At the ωB97M-V/SMD//B3LYP-D4 level, the splitting of the silicon–hydrogen bond of Si(OSiH3)2(SiH3)–H (a cluster mimicking the native oxide film on silicon) by OH⁻ in water (explicit solvation by 3 further H2O, 1 mol dm⁻³ etchant, by an associative mechanism) (remark: this method missed its lab check; the change with temperature is unreliable) shows a maximum Gibbs energy rise from the reactants or any minimum to a later transition state at 80 °C of 48.4 kJ mol⁻¹ and a lg(k/s⁻¹) per bond from Eyring theory at 80 °C and c(etchant) = 1 mol/L of 5.7.

At the ωB97M-V/SMD//B3LYP-D4 level, aqueous Si–F bond cleavage in Si(OH)3-F by H2O with the assistance of NH3 (explicit solvation by 3 further H2O, 1 mol dm⁻³ etchant, by an associative mechanism) (remark: this method missed its lab check; the change with temperature is unreliable) shows a maximum Gibbs energy rise from the reactants or any minimum to a later transition state at 80 °C of 47.8 kJ mol⁻¹ and a lg(k/s⁻¹) per bond from Eyring theory at 80 °C and c(etchant) = 1 mol/L of 5.8.

At the ωB97M-V/SMD//B3LYP-D4 level, the Ge(GeH3)3-GeH3 + H2O2 reaction in water (Ge–Ge bond oxidation, Ge cluster model) (single-step oxidation in 1 M etchant, 3 extra water molecules treated explicitly) (remark: this method missed its lab check; the change with temperature is unreliable; B3LYP-D4 and ωB97M-V disagree, so the saddle may be misplaced; probably too high, as this functional overestimates saddles with a long O-O bond; ωB97M-V's barriers for Ge and SiGe are far above those from measured etch rates) shows a maximum Gibbs energy rise from the reactants or any minimum to a later transition state at 80 °C of 190.6 kJ mol⁻¹ and a lg(k/s⁻¹) per bond from Eyring theory at 80 °C and c(etchant) = 1 mol/L of -15.3.

According to ωB97M-V/SMD//B3LYP-D4, acid hydrolysis of the Si–N bond in the silicon nitride cluster model Si(NHSiH3)2(NH2)-NH2 by H3O⁺ in aqueous solution (explicit solvation by 3 further H2O, 1 mol dm⁻³ etchant, by an associative mechanism) (remark: this method missed its lab check; the change with temperature is unreliable; the vibrations don't confirm a saddle; ωB97M-V's Si-N barriers are far below those from measured etch rates) has a maximum Gibbs energy rise from the reactants or any minimum to a later transition state at 80 °C of 22.3 kJ mol⁻¹, a lg(k/s⁻¹) per bond from Eyring theory at 80 °C and c(etchant) = 1 mol/L of 9.6, a maximum Gibbs energy rise from the reactants or any minimum to a later transition state at 160 °C of 33.4 kJ mol⁻¹ and a lg(k/s⁻¹) per bond from Eyring theory at 160 °C and c(etchant) = 1 mol/L of 8.9.

At the ωB97M-V/SMD//B3LYP-D4 level, the Si–N bond-breaking reaction between HCl and SiF3-N(SiH3)2 (silicon nitride in the cluster approximation) under aqueous conditions (3 more waters included explicitly, 1 mol dm⁻³ etchant with its components already associated, proceeds associatively) (remark: this method missed its lab check; the change with temperature is unreliable; ωB97M-V's Si-N barriers are far below those from measured etch rates) shows a maximum Gibbs energy rise from the reactants or any minimum to a later transition state at 80 °C of 64.6 kJ mol⁻¹ and a log10 of the pseudo-first-order Eyring rate constant per bond in s⁻¹ at 80 °C and 1 mol/L preassociated etchant of 3.3.

According to ωB97M-V/SMD//B3LYP-D4, the aqueous cleavage of the Si-N bond of Si(NH2)3-NH2 (a cluster model of silicon nitride) by water (helped by HF) (3 further explicit waters, etchant at 1 mol/L, associative path) (remark: this method missed its lab check; the change with temperature is unreliable; ωB97M-V's Si-N barriers are far below those from measured etch rates) has a Gibbs free energy of activation ΔG‡ at 80 °C for the greatest climb from the reactants or any previously reached minimum (whether or not on the path) of 59.7 kJ mol⁻¹ and a lg(k/s⁻¹) per bond from Eyring theory at 80 °C and c(etchant) = 1 mol/L of 4.0.

According to ωB97M-V/SMD//B3LYP-D4, the aqueous cleavage of the Si-As bond of SiH2(OH)-AsH2 (a cluster model of arsenic-doped silicon) by OH⁻ (explicit solvation by 3 further H2O, 1 mol dm⁻³ etchant, by an associative mechanism) (remark: this method missed its lab check; the change with temperature is unreliable) has a maximum Gibbs energy rise from the reactants or any minimum to a later transition state at 80 °C of 53.8 kJ mol⁻¹ and a lg(k/s⁻¹) per bond from Eyring theory at 80 °C and c(etchant) = 1 mol/L of 4.9.

At the ωB97M-V/SMD//B3LYP-D4 level, Si–O bond cleavage by aqueous F⁻ in the low-k organosilicate cluster model Si(CH3)2(OH)-OSiH3 (explicit solvation by 3 further H2O, 1 mol dm⁻³ etchant, by an associative mechanism) (remark: this method missed its lab check; the change with temperature is unreliable) shows a maximum Gibbs energy rise from the reactants or any minimum to a later transition state at 80 °C of 89.3 kJ mol⁻¹ and a lg(k/s⁻¹) per bond from Eyring theory at 80 °C and c(etchant) = 1 mol/L of -0.3.

According to ωB97M-V/SMD//B3LYP-D4, the Si–N bond-breaking reaction between HF and Si(NH2)2F-NHSiH3 (silicon nitride in the cluster approximation) under aqueous conditions (1 further explicit water, etchant at 1 mol/L, associative path) (remark: this method missed its lab check; the change with temperature is unreliable; probably overstates the barrier, as another protonated group would leave first; ωB97M-V's Si-N barriers are far below those from measured etch rates) has a maximum Gibbs energy rise from the reactants or any minimum to a later transition state at 80 °C of 86.4 kJ mol⁻¹ and a lg(k/s⁻¹) per bond from Eyring theory at 80 °C and c(etchant) = 1 mol/L of 0.1.

At the ωB97M-V/SMD//B3LYP-D4 level, the aqueous oxidation of the Si-H bond of Si(OSiH3)3-H (a cluster model of silicon's native oxide) by ClO⁻ (stepwise oxidation mechanism, 3 additional explicit waters, etchant concentration 1 mol/L) (remark: this method missed its lab check; the change with temperature is unreliable) shows a maximum Gibbs energy rise from the reactants or any minimum to a later transition state at 80 °C of 82.8 kJ mol⁻¹ and a lg(k/s⁻¹) per bond from Eyring theory at 80 °C and c(etchant) = 1 mol/L of 0.6.

At the ωB97M-V/SMD//B3LYP-D4 level, the aqueous cleavage of the Si-Si bond of SiH(GeH3)2-SiH3 (a cluster model of SiGe) by F⁻ (3 further explicit waters, etchant at 1 mol/L, associative path) (remark: this method missed its lab check; the change with temperature is unreliable) shows a maximum Gibbs energy rise from the reactants or any minimum to a later transition state at 80 °C of 122.4 kJ mol⁻¹ and a lg(k/s⁻¹) per bond from Eyring theory at 80 °C and c(etchant) = 1 mol/L of -5.2.

At the ωB97M-V/SMD//B3LYP-D4 level, the aqueous cleavage of the Si-O bond of SiF2-O in the ring SiF2O(SiH2O)4 (a cluster model of SiO2) by F⁻ (explicit solvation by 3 further H2O, 1 mol dm⁻³ etchant, by an associative mechanism) (remark: this method missed its lab check; the change with temperature is unreliable) shows a maximum Gibbs energy rise from the reactants or any minimum to a later transition state at 80 °C of 50.6 kJ mol⁻¹ and a lg(k/s⁻¹) per bond from Eyring theory at 80 °C and c(etchant) = 1 mol/L of 5.4.